DFT results

Ba2ZnH6 (space group No. 164), (0001) biaxial strain, ε = -1.2% by r²SCAN (remark: without LO-TO splitting) -> highest optical phonon frequency at Γ 1244 cm^-1
WNi2 (space group Immm) by GAM -> D(E) averaged from about 0.2 eV below to about 0.2 eV above EF 0.612 states/eV per atom, mean Fermi velocity ⟨vF⟩ 3.939 10⁵ m/s